crystal, system, functional, remark, result
TiSi2(131) (C54 structure) with mixed Si/Ti termination and subsurface interstitial N, "a < b < c setting, N coverage 1.4 nm⁻², lowest-energy site ≤ 2.15 Å deep", rev-vdW-DF2, -, vibrational frequency of N in the fixed host (lowest of three modes) 270 cm⁻¹; vibrational frequency of N in the fixed host (middle of three modes) 388 cm⁻¹; vibrational frequency of N in the fixed host (highest of three modes) 717 cm⁻¹
one nitrogen atom introduced into the amorphous W2C structure, "single periodic cell, energetically preferred site, surrounded by W at 2.05, 2.05, 2.06, 2.09, 2.13 Å", r²SCAN, a learned potential made the glass, vibrational frequency of N in the fixed host (lowest of three modes) 498 cm⁻¹; vibrational frequency of N in the fixed host (middle of three modes) 618 cm⁻¹; vibrational frequency of N in the fixed host (highest of three modes) 682 cm⁻¹
one nitrogen atom introduced into the amorphous Ta50N32O18 structure, "most stable position in a single cell, tantalum neighbors at 1.98, 2.01, 2.10 and 2.16 Å", r²SCAN, "a most stable site has a host atom moved to another place, and a lower one may have been missed; a learned potential made the glass", vibrational frequency of N in the fixed host (lowest of three modes) 442 cm⁻¹; vibrational frequency of N in the fixed host (middle of three modes) 512 cm⁻¹; vibrational frequency of N in the fixed host (highest of three modes) 742 cm⁻¹
saddle point for N migration into the Si/Ti-terminated (0001) surface of Ti5Si3, "N coverage 4.2 nm⁻² (2 per cell), least strongly bound atom between its lowest-energy surface and subsurface (depth ≤ 2.15 Å) sites, others stay on the surface", rev-vdW-DF2, "a whole plane shifted sideways, so it may depend on the slab's size; rough, as the saddle is mainly a motion of other atoms", vibrational frequency of N in the fixed host (lower of two modes across the path) 359 cm⁻¹; vibrational frequency of N in the fixed host (higher of two modes across the path) 772 cm⁻¹
one nitrogen atom introduced into the amorphous Ru72B28 structure, "in one cell, at the highest saddle of the easiest endless path, with nearby atoms B 1.57, Ru 2.01, Ru 2.01, Ru 2.02, Ru 2.04, Ru 2.49 Å away", r²SCAN, "a learned potential made the glass; no mode is imaginary here, as the unstable one also moves the host", vibrational frequency of N in the fixed host (lowest of three modes) 273 cm⁻¹; vibrational frequency of N in the fixed host (middle of three modes) 556 cm⁻¹; vibrational frequency of N in the fixed host (highest of three modes) 599 cm⁻¹
N at a subsurface interstitial site of Al-terminated Al3Ti(110), "1.4 nitrogen atoms per nm², in the most stable of the sites lying 2.15 to 5 Å under the surface", rev-vdW-DF2, -, vibrational frequency of N in the fixed host (lowest of three modes) 209 cm⁻¹; vibrational frequency of N in the fixed host (middle of three modes) 526 cm⁻¹; vibrational frequency of N in the fixed host (highest of three modes) 590 cm⁻¹
TS for inward diffusion of N at Sc-terminated ScSi(010), "axes c < a < b, the most weakly bound atom of an adsorbed layer of 10.3 N atoms/nm² (6 per cell), with the others left on the surface, between its most stable site on the surface and that up to 2.15 Å deep", rev-vdW-DF2, -, vibrational frequency of N in the fixed host (lower of two modes across the path) 442 cm⁻¹; vibrational frequency of N in the fixed host (higher of two modes across the path) 633 cm⁻¹
one nitrogen atom introduced into the amorphous Ta50Si20N30 structure, "in one cell, at the most stable site, with nearby atoms Si 1.72, Ta 2.03, Ta 2.15, Ta 2.16 Å away", r²SCAN, a learned potential made the glass, vibrational frequency of N in the fixed host (lowest of three modes) 373 cm⁻¹; vibrational frequency of N in the fixed host (middle of three modes) 584 cm⁻¹; vibrational frequency of N in the fixed host (highest of three modes) 822 cm⁻¹
atomic N on the Si-terminated hexagonal MoSi2(10-11) surface, "least strongly bound atom of the N adlayer (9.8 nm⁻², 7 per cell), lowest-energy site, other adatoms remaining on the surface", rev-vdW-DF2, "the layer reconstructs the surface, and other reconstructions may be lower", vibrational frequency of N in the fixed host (lowest of three modes) 397 cm⁻¹; vibrational frequency of N in the fixed host (middle of three modes) 536 cm⁻¹; vibrational frequency of N in the fixed host (highest of three modes) 714 cm⁻¹